## Ni17Pr2 (space group P6_3/mmc)
r2SCAN results
incompressibility: 159 GPa